{"compound": "NiAs-type BaO", "space_group": "P63/mmc, no. 194", "system": "started as P63/mmc", "method": "BLYP", "cell volume per atom [Å³/atom]": 22.2}
{"compound": "KRbAl2Si2", "space_group": "P4mm, no. 99", "method": "LDA", "calculated Eg [eV]": 0.00}